Simulation summary

| Compound | Symmetry | Theory | Result |
|---|---|---|---|
| BaVAsO6 | P312 | SevenNet-0 (machine-learned potential) | isotropic shear modulus μ (Hill approximation) 33.78 GPa; modulus of elasticity (Hill average) 90.06 GPa; C11 180.7 GPa; C12 93.83 GPa; C13 48.93 GPa; C33 109.3 GPa |
| Ag2Cu7 | C2/m | EAM (force field) | isotropic shear modulus μ (Hill approximation) 38.18 GPa; modulus of elasticity (Hill average) 104.8 GPa; Voigt-Reuss-Hill Poisson ratio ν_VRH 0.372; longitudinal wave speed cL in a polycrystal 4.482 km/s; aggregate shear-wave velocity VS 2.025 km/s; ΘD (elastic) 288.5 K |
| Ag2GaBO4 | I-4 | PBEsol | isotropic shear modulus μ (Hill approximation) 26.17 GPa; modulus of elasticity (Hill average) 74.32 GPa; C11 205.7 GPa; C12 137.7 GPa; C13 136.2 GPa; C33 167.4 GPa |
| Y2CrMoCSi2 | Cm | PET-OMat-S (machine-learned potential) | isotropic shear modulus μ (Hill approximation) 72.09 GPa; modulus of elasticity (Hill average) 183.8 GPa; Voigt-Reuss-Hill Poisson ratio ν_VRH 0.275; longitudinal wave speed cL in a polycrystal 6.443 km/s; aggregate shear-wave velocity VS 3.591 km/s; ΘD (elastic) 465.6 K |
| Ga3SeS2 | Cm | PET-OMAD-S+D3(BJ) (machine-learned potential) | isotropic shear modulus μ (Hill approximation) 23.43 GPa; modulus of elasticity (Hill average) 59.02 GPa; Voigt-Reuss-Hill Poisson ratio ν_VRH 0.259 |
| MoMn2Ga | Fm-3m | MACE-MPA-0 (machine-learned potential) | isotropic shear modulus μ (Hill approximation) 102.8 GPa; modulus of elasticity (Hill average) 266.9 GPa; C11 305.6 GPa; C12 177.3 GPa; C44 141.1 GPa; Voigt-Reuss-Hill Poisson ratio ν_VRH 0.298 |
| In2Ga2PSb3 | P3m1 | PBEsol | isotropic shear modulus μ (Hill approximation) 25.85 GPa; modulus of elasticity (Hill average) 66.36 GPa; C11 87.16 GPa; C12 36.81 GPa; C13 25.75 GPa; C33 109.0 GPa |
| Ti5MoRu4 | P4/mmm | MACE-MPA-0 (machine-learned potential) | isotropic shear modulus μ (Hill approximation) 89.05 GPa; modulus of elasticity (Hill average) 233.9 GPa; C11 384.7 GPa; C12 129.1 GPa; C13 114.6 GPa; C33 395.2 GPa |
| Hg3S2Se | Cc | Stillinger-Weber (force field) | isotropic shear modulus μ (Hill approximation) 22.23 GPa; modulus of elasticity (Hill average) 59.61 GPa; Voigt-Reuss-Hill Poisson ratio ν_VRH 0.341; longitudinal wave speed cL in a polycrystal 3.411 km/s; aggregate shear-wave velocity VS 1.677 km/s; ΘD (elastic) 189.1 K |
| Ta3WB4 | Cm | MACE-MPA-0 (machine-learned potential) | isotropic shear modulus μ (Hill approximation) 206.0 GPa; modulus of elasticity (Hill average) 520.1 GPa; highest Gamma-point phonon wavenumber of the calculated cell 619.3 cm-1; energy relative to the composition-weighted average of WB and TaB in their Cmcm forms -15.93 meV per atom; Voigt-Reuss-Hill Poisson ratio ν_VRH 0.262; longitudinal wave speed cL in a polycrystal 6.668 km/s |
| ZrTiSiGe | Pm | PET-OMat-S (machine-learned potential) | isotropic shear modulus μ (Hill approximation) 72.44 GPa; modulus of elasticity (Hill average) 183.5 GPa; Voigt-Reuss-Hill Poisson ratio ν_VRH 0.267; longitudinal wave speed cL in a polycrystal 6.244 km/s; aggregate shear-wave velocity VS 3.522 km/s; ΘD (elastic) 453.2 K |
| CsSnFBr2 | P21/m | PBEsol | isotropic shear modulus μ (Hill approximation) 7.99 GPa; modulus of elasticity (Hill average) 20.43 GPa; Voigt-Reuss-Hill Poisson ratio ν_VRH 0.278; longitudinal wave speed cL in a polycrystal 2.348 km/s; aggregate shear-wave velocity VS 1.302 km/s |